Computed values

We ran RPBE ΔSCF on r2SCAN+rVV10 geometries on an N atom (in C5H9N2, which has no bond to the surface; bonded to 3 C; one of 2 alike) of reacted 1,3-dimethylimidazol-2-ylidene (turned into C5H9N2 (with H from the slab, with no bond to the surface)) on Ru(0001) surface with a monolayer of hydrogen adsorbed at fcc hollow sites (adsorption density 0.99 nm⁻²) (remark: its lab check passed, but had no case like this; other products may be lower; a charge-transfer final state, so the main line may lie higher) and found that its core-level N 1s binding energy (from the Fermi level, calibrated to one measured line) is 401.74 eV. When the reaction O-H* + WCl5 → O-WCl4* + HCl at a full inhibitor layer of acetylacetone (enol) (bound by Hacac + OH* → C5H7O2* + H2O; 3.6 per nm²), less one molecule per cell, on amorphous Al2O3 with 7.2 OH/nm² (in-plane cell area 1.11 nm², pressure of the gas 10 Pa) is calculated with transition-state theory on optB88-vdW//r2SCAN+rVV10 (remark: not checked against measurements; from a constrained structure, not a true saddle; one patch of a glass that a learned potential made; the slab has a lower form; the top may be a constrained point on the way into the layer; with estimated vibrations), the Arrhenius activation energy of the reaction from the adsorbed state (400 °C) is 0.61 eV, the log10 of the rate constant of the reaction from the adsorbed state in s⁻¹ (400 °C) is 8.7 and the log10 of the reaction probability per collision (400 °C) is -1.2. We ran DD-RSH-CAM on a ruthenium atom occupying a tungsten lattice site in 2H-tungsten diselenide [P63/mmc] and found that its highest stable charge is 1 e. We ran HSE on interstitial F in a stack of amorphous HfO2 between TiN(001) electrodes with 5.2 extra O per nm² (interface #1, 2.5 Å from the electrode's outermost atomic layer, 8.6×10¹³/cm²) (remark: one site in one model; includes a wider rearrangement of the stack; not checked against measurements) and found that its formation energy at the electrode's Fermi level (against F2 molecules) is -2.37 eV. We ran HSE06 on r2SCAN geometries on the coherent twin boundary on (111) in SiC [F-43m] (a rotation twin, under 2% tensile biaxial strain in the plane, repeated every 35 Å) (remark: not checked against measurements) and found that its calculated band gap without the fault is 2.111 eV. When an In atom (bonded to 5 O; 3.88 Å from the defect) at an O vacancy holding one H (charge +1; as H on metal; the missing O was bonded to 2 In, 1 Ga and 1 Zn; nearest metals Zn at 2.1 Å, Ga at 2.2 Å, In at 2.6 Å, In at 2.7 Å and Ga at 3.3 Å) in amorphous InGaZnO4 of low density (4.75 g/cm³) is calculated with r²SCAN (remark: not checked against measurements; a learned potential made the glass; without the cell's charged background, about 0.2 eV higher per unit of positive charge; with the core hole its sign may differ), the initial-state In 1s binding-energy shift (relative to its element's mean in the defect-free film) is -0.15 eV and the initial-state In 1s binding-energy shift (relative to the same atom without the defect) is 0.12 eV. When Zr-doped BaTiO3 perovskite (7 Zr replacing Ti per 8 f.u.) (single stress-free SQS cell, P1, axes a_pc ≤ b_pc ≤ c_pc) is calculated with PBEsol on r2SCAN+rVV10 geometries (remark: this method missed its lab check; its symmetry isn't settled), the optical permittivity along a is 5.09, the optical permittivity along b is 5.09 and the optical permittivity along c is 5.09. When NbReSi [P-62m] (r2SCAN structure) is calculated with r2SCAN with spin–orbit coupling + Boltzmann transport with a constant mean free path (remark: the same calculation in r2SCAN missed its lab check; so anisotropic that a polycrystal's value can lie far from the mean), the ordinary weak-field Hall coefficient at 295 K (negative if electron-like) (field along a) is -1.19 ×10⁻¹⁰ m³/C, the ordinary weak-field Hall coefficient at 295 K (negative if electron-like) (field along c) is -2.30 ×10⁻¹⁰ m³/C and the ordinary weak-field Hall coefficient at 295 K (negative if electron-like) (averaged over directions) is -1.56 ×10⁻¹⁰ m³/C. When antipolar orthorhombic (Pbca) ZrO2 with Si on 6.25% of the cation sites (clamped to the polar phase's (111) plane at +1% biaxial strain, in its own lowest orientation, one quasi-random Zr30Si2O64 cell) is calculated with r2SCAN+rVV10, the effective coordination number of Si is 4.3, the mean bond length of Si is 1.724 Å, the effective coordination number of Zr is 6.7, the mean bond length of Zr is 2.154 Å, the effective coordination number of O is 3.1 and the mean bond length of O is 2.098 Å. We ran ωB97X-D3(BJ) on the transition state of the gas-phase ligand metathesis of TiF4 with SiH2Cl2 yielding TiClF3 and SiH2ClF (singlet-state reaction) and found that its Ti-F distance (breaking bond) is 2.05 Å, its Ti-F Mayer bond order (breaking bond) is 0.34, its Si-Cl distance (breaking bond) is 2.39 Å, its Si-Cl Mayer bond order (breaking bond) is 0.56, its Ti-Cl distance (forming bond) is 2.35 Å and its Ti-Cl Mayer bond order (forming bond) is 0.70. When a surface N atom (bonded to 2 H and Si, and to Hf of the adsorbate; 0.2 Å above the adsorbate-free surface's top heavy atom) beside the adsorbed product of the step N-H* + Hf(NEt2)4 → N-Hf(NEt2)3* + HNEt2 on (0001) surface of β-Si3N4 with NH2 and NH coverages of 6.0 and 6.0 nm⁻² (adsorption density 0.67 nm⁻²) is calculated with r2SCAN ΔSCF on r2SCAN+rVV10 geometries (remark: its lab check passed, but had no case like this; the product may have lower forms), the core-level N 1s binding energy (from the vacuum level of the adsorbate-free surface, calibrated to one measured line) is 402.52 eV, the core-level N 1s binding-energy shift (relative to the substrate's own line) is 2.10 eV, the initial-state part of the N 1s shift (relative to the substrate's own line) is 1.47 eV and the final-state (screening) part of the N 1s shift (relative to the substrate's own line) is 0.63 eV. When an O dangling bond (back-bonded to two Al atoms) with added H near the amorphous Al2O3/monolayer MoS2 interface (distance from interface 2 into the amorphous Al2O3: 0.9 Å) is calculated with r2SCAN+rVV10 (remark: one site in one model; a lower structure may be missing; not checked against measurements), the binding energy (positive if bound) relative to a free H atom (Fermi level at the VBM of monolayer MoS2) is 4.38 eV, the binding energy (positive if bound) relative to a free H atom (Fermi level at mid-gap of monolayer MoS2) is 3.51 eV and the binding energy (positive if bound) relative to a free H atom (Fermi level at the CBM of monolayer MoS2) is 2.65 eV. When Zr single atom on pristine 1H-phase TaS2 monolayer, free-standing (in its adsorbed configuration) is calculated with rev-vdW-DF2, the Bader charge of Zr is 1.57 e, the Hirshfeld moment of Zr is 0.00 μB, the net spin moment is 0 μB, the shortest Zr-S distance is 2.35 Å and the shortest Zr-Ta distance is 3.13 Å. We ran r2SCAN-D4//ωB97X-D3(BJ) on the gas-phase dissociative ionization e⁻ + AlMe(dmae) → Al(dmae) + CH3⁺ + 2 e⁻ (dmae: 2-dimethylaminoethoxo) (remark: not checked against measurements) and found that its thermochemical threshold energy at 0 K is 12.06 eV. We ran scalar-relativistic r2SCAN on the sulfur–technetium neutral-atom pair in isolation (lowest-energy electronic solution found) and found that its energy of the next electron configuration found above the lowest (0.6 Å apart) is 0.53 eV, its energy of the next electron configuration found above the lowest (0.7 Å apart) is 0.03 eV, its energy of the next electron configuration found above the lowest (0.8 Å apart) is 0.89 eV, its energy of the next electron configuration found above the lowest (0.9 Å apart) is 0.21 eV, its energy of the next electron configuration found above the lowest (1.1 Å apart) is 0.17 eV and its energy of the next electron configuration found above the lowest (1.2 Å apart) is 0.51 eV. When a scandium interstitial defect in silicon (charge +1, spin 1, about C3v symmetry, nucleus: Sc with 10 Si at 2.50 to 2.82 Å, part of the defect and with the most spin) is calculated with DD-PBE0 on HSE06 geometries (remark: the ground state is unsure), the net spin on the atom (in its Voronoi cell) is 0.480 electrons. When SrHfO3 perovskite with 2 Y on Hf sites and 1 oxygen vacancy per 8 f.u. (minimum-energy configuration among those sampled, fully optimized, Pm symmetry, a ≤ b ≤ c in pseudocubic notation, monodomain, clamped-cell response at 0 K) is calculated with GGA-PBEsol (remark: not checked against measurements), the permittivity between fields of ±1 MV/cm (along a) is 35.5, the polarization induced by 1 MV/cm (along a) is 3.05 μC/cm² and the energy density stored at 1 MV/cm (along a) is 1.53 J/cm³. When a surface Rh atom (bonded to 9 Rh, and to C and Ga of the adsorbate; 0.2 Å above the adsorbate-free surface's top heavy atom) beside reacted GaEt3 (split into C2H5Ga (on Rh) and 2 × C2H5 (on Rh)) on bare Rh(111) slab (adsorption density 1.01 nm⁻²) is calculated with RPBE ΔSCF on r2SCAN+rVV10 geometries (remark: its lab check passed, but had no case like this; other products may be lower), the core-level Rh 3d5/2 binding energy (from the Fermi level, calibrated to one measured line) is 307.10 eV and the core-level Rh 3d5/2 binding-energy shift (relative to the substrate's own line) is -0.11 eV. We ran GGA-PBEsol on Ni randomly substituted for Si in cubic nickel disilicide [Fm-3m] (18% of Si sites, equivalent to 12.1 per 100 total lattice sites) and found that its density of states at the Fermi level is 0.40 states/(eV atom). We ran a collision-limit estimate on ωB97M-V//PBE0-D3(BJ) on the gas-phase reaction W(iBu)Cl5 → WCl5 + iBu (remark: not checked against measurements; spin-orbit coupling is treated only roughly) and found that its log10 of an upper bound on the high-pressure rate constant in s⁻¹ (200 °C) is 11.2 and its log10 of an upper bound on the high-pressure rate constant in s⁻¹ (300 °C) is 12.8. When an O atom (bonded to 4 In; 3.26 Å from the defect) at an O vacancy holding two H (charge +2; as one H on metal and a hydroxyl; the missing O was bonded to 4 In; nearest metals In at 2.1 Å, In at 2.2 Å, In at 2.7 Å, In at 3.1 Å and In at 3.5 Å) in amorphous In-Zn oxide (In:Zn = 2:1) is calculated with HSE06 on r2SCAN geometries (remark: such values missed their lab check; a learned potential made the glass), the quadrupole coupling C_Q of ¹⁷O is 1.70 MHz. When the oxidative addition reaction IrCl(CO)2 + SiH2Cl2 → IrH(SiHCl2)Cl(CO)2 in the gas phase is calculated with PBE0-D3(BJ)//ωB97X-D3(BJ) (remark: the same calculation in ωB97M-V missed its lab check on transition metals' reaction enthalpies), the reaction enthalpy at 298 K is -126.6 kJ/mol. When Mo(110) with adsorbed MoO2I2 is calculated with rev-vdW-DF2, the zero-point energy change on adsorption is 0 eV, the net Bader charge on the adsorbate is -2.30 e, the work function change on adsorption (one adsorbate per 1.12 nm²) is -0.61 eV and the highest harmonic wavenumber of the adsorbate is 466 cm-1. When the gas-phase reaction MoO2Cl → MoOCl + O is calculated with a collision-limit estimate on PBE0-D3(BJ) with Lindemann falloff (remark: not checked against measurements), the log10 of an upper bound on the rate constant in s⁻¹ (300 °C, in 100 Pa of N2) is -39.2. We ran HSE on As on O's site in ZrSiO4 [I41/amd] (remark: the host's gap may be too narrow; not checked against measurements) and found that its transition level above valence band (+3/+1) is 2.79 eV, its transition level below conduction band (+3/+1) is 3.66 eV, its transition level above valence band (+1/0) is 3.36 eV, its transition level below conduction band (+1/0) is 3.09 eV, its transition level above valence band (0/-1) is 4.16 eV and its transition level below conduction band (0/-1) is 2.29 eV. When hydrolytic Si–N scission mediated by aqueous H2SO4 in a Si(NH2)2(OH)-NHSiH3 cluster representing silicon nitride (3 additional explicit water molecules, 1 M preassociated etchant, associative pathway) is calculated with PBE0-D3(BJ)/SMD//B3LYP-D4 (remark: this method missed its lab check), the Gibbs energy of the reactant complex relative to the separated reactants (25 °C) is -36.1 kJ/mol, the Gibbs energy of the first transition state relative to the separated reactants (Si-O forms, 25 °C) is -21.3 kJ/mol, the Gibbs energy of the first intermediate relative to the separated reactants (adduct, 25 °C) is -56.4 kJ/mol, the Gibbs energy of the second intermediate relative to the separated reactants (adduct, 25 °C) is -82.1 kJ/mol, the Gibbs energy of the third transition state relative to the separated reactants (H transfer, 25 °C) is -64.4 kJ/mol and the Gibbs energy of the third intermediate relative to the separated reactants (adduct, 25 °C) is -70.7 kJ/mol. We ran ωB97M-V/SMD//B3LYP-D4 on the aqueous cleavage of the Si-N bond of Si(NH2)3-NHSi(CH3)3 (a cluster model of SiCN) by acid hydrolysis with H3O⁺ (3 further explicit waters, etchant at 1 mol/L, associative path) (remark: this method missed its lab check; probably overstates the barrier, as another protonated group would leave first; ωB97M-V's Si-N barriers are far below those from measured etch rates) and found that its Gibbs energy barrier at 25 °C (largest rise from the reactants or any minimum reached first) is 57.3 kJ/mol and its log10 of the Eyring rate per bond in s⁻¹ (25 °C, 1 mol/L of etchant) is 2.8. We ran transition-state theory on rev-vdW-DF2//r2SCAN+rVV10 on the reaction N-H* + Mo(MeCp)(CO)2(NO) → N-Mo(CO)2(NO)* + MeCpH (Mo(MeCp)(CO)2(NO) = dicarbonyl(methylcyclopentadienyl)(nitrosyl)molybdenum) on AlN(0001) with three NH2 and one NH3 per four surface Al atoms (in-plane cell area 1.00 nm², pressure of the gas 10 Pa) (remark: this method missed its lab check on sticking probabilities; a higher saddle may lie on the way; the polar slab has an unscreened field; with estimated vibrations) and found that its log10 of the net rate per site in s⁻¹, ignoring competing reactions (150 °C) is -29.1, its log10 of the net rate per site in s⁻¹, ignoring competing reactions (250 °C) is -23.7, its log10 of the net rate per site in s⁻¹, ignoring competing reactions (350 °C) is -20.1 and its log10 of the net rate per site in s⁻¹, ignoring competing reactions (450 °C) is -17.4. We ran ωB97X-D3(BJ) on the gas-phase reaction Hf(CH3O)3Cp + cyclo[NHSiH2NHSiH2] → Hf(cyclo[NSiH2NHSiH2])(CH3O)3 + CpH (second reactant: a molecular model of a silazane ring of two Si; surface modeled: silicon nitride) (remark: a structure keeps a stray imaginary mode) and found that its activation entropy at 298 K and 1 bar (from separated reactants, singlet path) is -182.0 J/(mol K) and its zero-point contribution to the activation enthalpy (from separated reactants, singlet path) is -8.8 kJ/mol. When W-segregated Ru(0001)/TaN(0001) coincidence interface, with TaN in the WC prototype and N-terminated (minimum-energy site, areal solute density 1/1.01 nm⁻², commensurate 16:13 surface cells, θ = 13.9°, ε(TaN) = 2.2%, 2.2%) is calculated with r²SCAN (remark: an idealized interface, with no sites tried inside the TaN), the shortest W-N distance from the solute is 2.05 Å, the shortest W-Ru distance from the solute is 2.62 Å, the Bader charge of the W solute is 1.35 e, the Hirshfeld magnetic moment of the W solute is 0.00 μB and the Voronoi volume of the W solute is 12.4 Å³. We ran transition-state theory on optB88-vdW//r2SCAN+rVV10 on tricarbonyl(cycloheptatriene)molybdenum adsorbed on a full inhibitor layer of bis(dimethylamino)dimethylsilane (bound by SiMe2(NMe2)2 → SiC4H12N* + C2H6N*; 1.3 per nm²) on W(110) (clean surface) (slab cell with a surface area of 1.48 nm²) (remark: not checked against measurements; it binds more strongly between the inhibitors; with estimated vibrations) and found that its Arrhenius activation energy of molecular desorption (250 °C) is 0.62 eV, its log10 of the rate constant of molecular desorption in s⁻¹ (150 °C) is 10.5, its log10 of the rate constant of molecular desorption in s⁻¹ (250 °C) is 12.0 and its log10 of the rate constant of molecular desorption in s⁻¹ (350 °C) is 12.9. When an O vacancy in a stack of amorphous Al2O3 between TiN(001) electrodes with 5.2 more O per nm² (5.9 Å from the electrode's outer plane at interface 2, in the amorphous Al2O3, at a site bonded to 3 Al, 8.6×10¹³ per cm²) is calculated with HSE (remark: one site in one model; includes a wider rearrangement of the stack; a lone defect's would differ; not checked against measurements), the formation energy at the electrode's Fermi level (against O2 molecules) is 5.13 eV, the scavenging energy to move this site's O into the electrode (negative if favourable) (between the electrode's inner atoms) is 6.87 eV and the scavenging energy to move this site's O into the electrode (negative if favourable) (in a vacancy of N that the electrode already has) is 0.67 eV.